Simulation summary

Calculations on tetragonal MoNbN (100) in P4/nmm (6.1 Å thick film) with HISS yield a calculated electronic band gap of 0.0 eV.
Calculations on Sc4Au3Sn in R-3m with HSE06 hybrid DFT yield a calculated electronic band gap of 0.0 eV.
Calculations on monoclinic V₂Hf₂C₃ in C2/m with HISS yield a calculated electronic band gap of 0.0 eV.
Calculations on the (11-20) surface of CaNbB4 in P6/mmm (7.7 Å film) with HSE06 hybrid DFT yield a calculated electronic band gap of 0.0 eV.
With r2SCAN meta-GGA, we obtain for monoclinic MgPbAsO₄Cl in C2/c a calculated electronic band gap of 3.5 eV.
Calculations on a sheet of Hf2Pt2S3Se5 in Cm (2 layers) with HSE06+D3 yield a calculated electronic band gap of 1.2 eV.
With HISS, we obtain for the (311) surface of TaW in Fd-3m (5.8 Å film) a calculated electronic band gap of 0.0 eV.
With rev-vdW-DF2, we obtain for a 2D form of rhombohedral VHf₃Te₈ in R3̄m (1 ML) a calculated electronic band gap of 0.0 eV.